IrRuCu2Al4 (P3m1) by SOGGA → DOS near E_F (about ±0.2 eV) 0.458 states/eV per atom